First-principles data

rev-vdW-DF2 predicts that the band of the symmetric Zr-C stretch of CH bonded to two C and Zr (mixed with the skeletal bend at Zr bonded to five C, two N and O; one mode per cell) at the reacting site after the step O-SiMe3* + ZrCp(NMe2)3 → O-Zr(C5H5)(NMe2)2* + SiMe3(NMe2) (earlier: SiMe3(NMe2) binds at O-H and loses NMe2 as HNMe2) on α-cristobalite SiO2(101) with 4.9 single silanols per nm² (1.6 nm² cell) (remark: not checked against measurements; the product may have lower forms; less sure, as it couples to atoms that were held) has an integrated IR absorption intensity per cell, polarised along the surface normal of 2.5 km/mol.